Simulation summary

## PdNi2AgSn2 (Cmmm), +2.4% biaxial strain in the (100) plane, other dimensions held
HSE06 results
calculated band gap E<sub>g</sub>: 0.00 eV

## BaCo<sub>2</sub>Si<sub>2</sub> (I4/mmm)
PET-OMat-S (machine-learned potential) results
bulk modulus B<sub>0</sub>: 75 GPa

## In2AlAs2N (Imm2)
BEEF-vdW results
formation energy per atom: -0.12 eV/atom

## zirconium orthogermanate (I4<sub>1</sub>/a), -1.6% biaxial strain in the (100) plane
HSE06 results
lowest optical phonon frequency at Γ (imaginary shown as negative): 173.0 cm-1

## ordered Mg<sub>0.4</sub>Zn<sub>0.6</sub>O (I-4m2)
PBEsol results
bulk modulus B<sub>0</sub>: 136 GPa

## Cu<sub>3</sub>AsS<sub>4</sub> (P-43m)
SCAN results
average DOS within approximately ±0.2 eV of the Fermi level: 0.287 states/eV per atom

## YSc<sub>3</sub>In<sub>2</sub>N<sub>6</sub> (P3m1), +4.5% biaxial strain in the (10-10) plane, other dimensions held
HSE06 results
remark: without LO-TO splitting
highest optical phonon frequency at Γ: 596 cm-1

## TiCo2Al2 (I4/mmm)
EAM (force field) results
V/N: 14.4 Å^3/atom

## AgCu<sub>2</sub>GaO<sub>4</sub> (I-42m)
PBEsol results
formation energy per atom: -0.77 eV/atom

## Y<sub>3</sub>AlN<sub>4</sub> (R3m)
WC results
calculated band gap E<sub>g</sub>: 1.57 eV

## Ca<sub>2</sub>SF<sub>2</sub> (P-3m1)
AM05 results
lowest optical phonon frequency at Γ (imaginary shown as negative): 156.1 cm-1

## CdZn<sub>2</sub>S<sub>3</sub> (I-4m2), +1.5% biaxial strain in the (001) plane
PBEsol results
calculated E<sub>g</sub> (direct): 1.564 eV